First-principles data

the reaction Ru(C2H5)Cp(CO)2* → Ru(C2H5)(CO)2* + (Cp)* on Ru(0001) was studied in harmonic transition-state theory on r²SCAN+rVV10//rev-vdW-DF2 (remark: the same calculation in rev-vdW-DF2 missed its lab check on barriers; DFT didn't follow the whole path), where its lg(k_fwd/s⁻¹) at 200 °C equals 7.5, its lg(k_fwd/s⁻¹) at 300 °C equals 8.5, its lg(k_fwd/s⁻¹) at 400 °C equals 9.3, its log10 of the backward rate constant in site⁻¹ s⁻¹ at 300 °C and unit coverages equals -5.3 and its log10 of the probability of reaction per surface impingement from the gas at 300 °C equals 0.0.